Simulation summary

Au₂O₆ScY (P2/m, No. 10) by SevenNet-0 (machine-learned potential) (remark: without LO-TO splitting) → maximum zone-center phonon frequency (no LO-TO splitting) 696 1/cm
Ga₂LiNaTe₄ (I-4, No. 82) by r2SCAN+D3(BJ) (remark: without LO-TO splitting) → maximum zone-center phonon frequency (no LO-TO splitting) 267 1/cm